Calculated properties

Formula; Case; Theory; Remark; Result
fluorinated monoclinic HfO2(-111), with 18.3 F per nm²; one impact of a neutral 25 eV He atom, incident along the normal, on a line that passes 1.14 Å from F 1.0 Å above the top and 1.30 Å from Hf 0.5 Å below the top, slab at 0 K, depths below the host's highest atom, negative above it; r²SCAN molecular dynamics; one trajectory, not a mean; nearest-neighbor distance of the projectile at t = 312.8 fs 1.68 Å
amorphous Al2O3 with fluorine, reconstructed; one impact of a neutral 25 eV H atom, normal incidence, aimed 0.1 Å from the highest Al atom, on a line passing 0.84 Å from an F 1.3 Å above the top and 0.10 Å from an Al at the top, slab at 0 K, depths below the host's highest atom, negative above it; r²SCAN molecular dynamics; "one trajectory, not a mean; a learned potential made the glass"; "nearest-neighbor distance of the projectile at t = 5.6 fs 0.74 Å; nearest-neighbor distance of the projectile at t = 6.6 fs 1.07 Å; nearest-neighbor distance of the projectile at t = 8.6 fs 2.19 Å; nearest-neighbor distance of the projectile at t = 10.5 fs 2.32 Å; nearest-neighbor distance of the projectile at t = 11.5 fs 2.39 Å; nearest-neighbor distance of the projectile at t = 13.4 fs 2.97 Å"
Cl-terminated Ge(100)-(2×1) (one Cl per dimer atom); one impact of a neutral 25 eV Ar atom, normal incidence, aimed 0.1 Å from the highest Ge atom, on a line passing 0.70 Å from an Cl 2.0 Å above the top and 0.10 Å from an Ge at the top, slab at 0 K, depths below the host's highest atom, negative above it; r²SCAN molecular dynamics; one trajectory, not a mean; "nearest-neighbor distance of the projectile at t = 1.2 fs 3.69 Å; nearest-neighbor distance of the projectile at t = 7.1 fs 3.05 Å; nearest-neighbor distance of the projectile at t = 13 fs 2.43 Å; nearest-neighbor distance of the projectile at t = 19.3 fs 1.88 Å; nearest-neighbor distance of the projectile at t = 25.5 fs 1.66 Å; nearest-neighbor distance of the projectile at t = 29.5 fs 1.81 Å"
F-terminated Si(100)-(2×1) (one F per dimer atom); one impact of a neutral 25 eV Ne atom, impinging normally, impact parameters 1.31 Å (Si, 2.5 Å below the top) and 0.63 Å (Si, 3.9 Å below the top), slab 0 K, depth below the host's uppermost atom, negative if above; r²SCAN molecular dynamics; one trajectory, not a mean; nearest-neighbor distance of the projectile at t = 532.7 fs 2.41 Å
unsupported monolayer graphene; one impact of a neutral 25 eV Ar atom, incident along the normal, aimed at a point 0.1 Å from the highest C atom, on a line that passes 0.10 Å from C at the top and 1.36 Å from C at the top, slab at 0 K, depths below the host's highest atom, negative above it; r²SCAN molecular dynamics; one trajectory, not a mean; "nearest-neighbor distance of the projectile at t = 71.9 fs 2.96 Å; nearest-neighbor distance of the projectile at t = 95.3 fs 3.22 Å"
Cl-terminated Si0.5Ge0.5(100)-(2×1) (one Cl per dimer atom); one impact of a neutral 25 eV Ne atom, normal incidence, aimed 0.1 Å from the highest Si atom, on a line passing 0.64 Å from an Cl 1.9 Å above the top and 0.10 Å from an Si at the top, slab at 0 K, depths below the host's highest atom, negative above it; r²SCAN molecular dynamics; one trajectory, not a mean; "nearest-neighbor distance of the projectile at t = 0.8 fs 3.19 Å; nearest-neighbor distance of the projectile at t = 5 fs 2.56 Å; nearest-neighbor distance of the projectile at t = 9.3 fs 1.94 Å; nearest-neighbor distance of the projectile at t = 14 fs 1.43 Å; nearest-neighbor distance of the projectile at t = 16.5 fs 1.37 Å; nearest-neighbor distance of the projectile at t = 22.2 fs 1.84 Å"
adsorbate-free W(100); one impact of a neutral 15 eV He atom, 0° off-normal, 0 K slab, initial line of flight 1.86 and 1.91 Å from two W atoms of the top layer, depth z positive into the slab from the outermost host atom; r²SCAN molecular dynamics; one trajectory, not a mean; "nearest-neighbor distance of the projectile at t = 16.6 fs 1.30 Å; nearest-neighbor distance of the projectile at t = 20.2 fs 1.47 Å; nearest-neighbor distance of the projectile at t = 23 fs 1.17 Å; nearest-neighbor distance of the projectile at t = 51.5 fs 1.44 Å; nearest-neighbor distance of the projectile at t = 115.7 fs 1.65 Å; nearest-neighbor distance of the projectile at t = 178.3 fs 1.57 Å"
(0001)-oriented beta-Si3N4 with 6.0 NH2 plus 6.0 NH per nm² of surface; one impact of a neutral 50 eV Ar atom, θi = 0°, aimed at a spot 0.1 Å from the highest-lying Si atom, trajectory line 0.52 Å from H lying 0.9 Å above the top and 0.98 Å from N lying at the top, T = 0 K, depth counted down from the host's highest atom, negative above it; r²SCAN molecular dynamics; one trajectory, not a mean; "nearest-neighbor distance of the projectile at t = 29.3 fs 1.62 Å; nearest-neighbor distance of the projectile at t = 31.8 fs 1.58 Å; nearest-neighbor distance of the projectile at t = 60 fs 1.85 Å; nearest-neighbor distance of the projectile at t = 93.5 fs 2.83 Å; nearest-neighbor distance of the projectile at t = 124.1 fs 3.43 Å; nearest-neighbor distance of the projectile at t = 155.5 fs 3.64 Å"
amorphous SiO2 bearing 2.1 trimethylsiloxy (OSiMe3) groups and 2.1 OH groups per nm²; one impact of a neutral 25 eV Ar atom, normal incidence, impact parameters 1.65 Å to H (1.5 Å above the surface) and 0.92 Å to O (1.2 Å below), slab at 0 K, depth measured from the topmost host atom, positive inward; r²SCAN molecular dynamics; "one trajectory, not a mean; a learned potential made the glass"; "nearest-neighbor distance of the projectile at t = 37.4 fs 1.81 Å; nearest-neighbor distance of the projectile at t = 40 fs 1.77 Å; nearest-neighbor distance of the projectile at t = 77 fs 2.35 Å; nearest-neighbor distance of the projectile at t = 136.3 fs 2.38 Å; nearest-neighbor distance of the projectile at t = 225 fs 2.55 Å; nearest-neighbor distance of the projectile at t = 330.9 fs 2.31 Å"
one-layer-thick 2D WSe2; one impact of a neutral 25 eV Kr atom, at normal incidence, aiming point 0.1 Å from the highest-lying W atom, impact line 1.84 Å from a top Se and 1.87 Å from another top Se, slab temperature 0 K, depths taken below the host's highest atom, negative above it; r²SCAN molecular dynamics; one trajectory, not a mean; "nearest-neighbor distance of the projectile at t = 78.8 fs 2.44 Å; nearest-neighbor distance of the projectile at t = 114.7 fs 3.15 Å; nearest-neighbor distance of the projectile at t = 141.5 fs 3.13 Å; nearest-neighbor distance of the projectile at t = 164.7 fs 3.33 Å; nearest-neighbor distance of the projectile at t = 186.3 fs 3.87 Å"
free h-BN monolayer in vacuum; one impact of a neutral 35 eV Ar atom, 0° (normal) incidence, 0.71 Å from B and 0.73 Å from N, both at zero depth, 0 K, depth below the topmost host atom, negative for positions above it; r²SCAN molecular dynamics; one trajectory, not a mean; "nearest-neighbor distance of the projectile at t = 64.5 fs 2.85 Å; nearest-neighbor distance of the projectile at t = 105 fs 2.99 Å; nearest-neighbor distance of the projectile at t = 141.1 fs 3.29 Å; nearest-neighbor distance of the projectile at t = 176 fs 3.31 Å; nearest-neighbor distance of the projectile at t = 208 fs 3.75 Å"